Computed values

Crystal	Symmetry	Theory	Remark	Result
InAsO4	I41/a	MACE-MPA-0 (machine-learned potential)	-	elastic constant C<sub>44</sub> 31.88 GPa; ν<sub>VRH</sub> 0.352; aggregate compressional wave velocity V<sub>P</sub> 5.742 km s⁻¹; polycrystalline transverse sound velocity 2.745 km s⁻¹; Debye temperature Θ<sub>D</sub> from the average sound velocity 408.9 K
IrPtGe	P-62m	SevenNet-l3i5 (machine-learned potential)	-	elastic constant C<sub>44</sub> 33.93 GPa; ν<sub>VRH</sub> 0.428; aggregate compressional wave velocity V<sub>P</sub> 3.945 km s⁻¹; polycrystalline transverse sound velocity 1.403 km s⁻¹; Debye temperature Θ<sub>D</sub> from the average sound velocity 190.6 K
NbRhSb	F-43m, #216	DFT-r2SCAN	-	elastic constant C<sub>44</sub> 36.63 GPa; ν<sub>VRH</sub> 0.399; aggregate compressional wave velocity V<sub>P</sub> 4.916 km s⁻¹; polycrystalline transverse sound velocity 2.017 km s⁻¹; Debye temperature Θ<sub>D</sub> from the average sound velocity 251.7 K
Sn<sub>5</sub>SSe<sub>4</sub>	I4/mmm, #139	DFT-PBEsol	-	elastic constant C<sub>44</sub> 16.67 GPa; ν<sub>VRH</sub> 0.275; aggregate compressional wave velocity V<sub>P</sub> 4.007 km s⁻¹; polycrystalline transverse sound velocity 2.234 km s⁻¹; Debye temperature Θ<sub>D</sub> from the average sound velocity 250.8 K
Zn<sub>3</sub>InO<sub>4</sub>	I-42m, #121	SevenNet-0 (machine-learned potential)	-	elastic constant C<sub>44</sub> 30.11 GPa; ν<sub>VRH</sub> 0.398; aggregate compressional wave velocity V<sub>P</sub> 5.064 km s⁻¹; polycrystalline transverse sound velocity 2.083 km s⁻¹; Debye temperature Θ<sub>D</sub> from the average sound velocity 292.9 K
Ga<sub>7</sub>As<sub>4</sub>Sb<sub>3</sub>	R3m, #160	MACE-MPA-0 (machine-learned potential)	-	elastic constant C<sub>44</sub> 23.03 GPa; ν<sub>VRH</sub> 0.279; Vickers hardness predicted by an empirical model 3.932 GPa; aggregate compressional wave velocity V<sub>P</sub> 4.041 km s⁻¹; polycrystalline transverse sound velocity 2.239 km s⁻¹; Debye temperature Θ<sub>D</sub> from the average sound velocity 249.6 K
Cd<sub>3</sub>MgS<sub>2</sub>Se<sub>2</sub>	R3m, #160	PET-OMat-S (machine-learned potential)	-	elastic constant C<sub>44</sub> 14.17 GPa; ν<sub>VRH</sub> 0.350; aggregate compressional wave velocity V<sub>P</sub> 3.981 km s⁻¹; polycrystalline transverse sound velocity 1.914 km s⁻¹; Debye temperature Θ<sub>D</sub> from the average sound velocity 213.0 K
Pb<sub>2</sub>GaNbO<sub>6</sub>	P4/mmm, #123	MACE-MPA-0 (machine-learned potential)	-	elastic constant C<sub>44</sub> 65.25 GPa; ν<sub>VRH</sub> 0.301; aggregate compressional wave velocity V<sub>P</sub> 5.526 km s⁻¹; polycrystalline transverse sound velocity 2.948 km s⁻¹; Debye temperature Θ<sub>D</sub> from the average sound velocity 414.8 K
MgCdZn<sub>2</sub>S<sub>4</sub>	P-42m, #111	PET-MAD-S 1.6+D3(BJ) (machine-learned potential)	-	elastic constant C<sub>44</sub> 34.22 GPa; ν<sub>VRH</sub> 0.343; aggregate compressional wave velocity V<sub>P</sub> 5.139 km s⁻¹; polycrystalline transverse sound velocity 2.513 km s⁻¹; Debye temperature Θ<sub>D</sub> from the average sound velocity 303.0 K
YHgO<sub>6</sub>I	P312, #149	MACE-MPA-0 (machine-learned potential)	-	elastic constant C<sub>44</sub> 54.04 GPa; ν<sub>VRH</sub> 0.337; aggregate compressional wave velocity V<sub>P</sub> 5.190 km s⁻¹; polycrystalline transverse sound velocity 2.571 km s⁻¹; Debye temperature Θ<sub>D</sub> from the average sound velocity 355.1 K
HfNb3Zn4	I4/mmm	MACE-MPA-0 (machine-learned potential)	-	elastic constant C<sub>44</sub> 110.2 GPa; ν<sub>VRH</sub> 0.322; aggregate compressional wave velocity V<sub>P</sub> 4.954 km s⁻¹; polycrystalline transverse sound velocity 2.541 km s⁻¹; Debye temperature Θ<sub>D</sub> from the average sound velocity 332.9 K
TiVMoRu	F-43m	DFT-PBEsol	-	elastic constant C<sub>44</sub> 78.57 GPa; direction-averaged Drude plasma frequency 5.996 eV; product of resistivity and electron mean free path, averaged over directions 7.464 10⁻¹⁶ Ω m²; ν<sub>VRH</sub> 0.316; aggregate compressional wave velocity V<sub>P</sub> 6.487 km s⁻¹; polycrystalline transverse sound velocity 3.365 km s⁻¹
NbSi3C4	R3m	PET-OMAD-S (machine-learned potential)	doubtful: the cell is unstable against strain in DFT	elastic constant C<sub>44</sub> 30.05 GPa; ν<sub>VRH</sub> 0.331
YTiSe	P4/nmm, #129	MACE-MPA-0 (machine-learned potential)	-	elastic constant C<sub>44</sub> 42.86 GPa; ν<sub>VRH</sub> 0.257
CaAl<sub>2</sub>As<sub>2</sub>	R-3m, #166	DFT-PBEsol	-	elastic constant C<sub>44</sub> 37.31 GPa; ν<sub>VRH</sub> 0.237; aggregate compressional wave velocity V<sub>P</sub> 5.701 km s⁻¹; polycrystalline transverse sound velocity 3.348 km s⁻¹; Debye temperature Θ<sub>D</sub> from the average sound velocity 388.5 K
Sc<sub>2</sub>Co<sub>3</sub>Ga	R-3m, #166	PET-OMat-S (machine-learned potential)	-	elastic constant C<sub>44</sub> 43.85 GPa; ν<sub>VRH</sub> 0.336; aggregate compressional wave velocity V<sub>P</sub> 5.411 km s⁻¹; polycrystalline transverse sound velocity 2.690 km s⁻¹; Debye temperature Θ<sub>D</sub> from the average sound velocity 370.7 K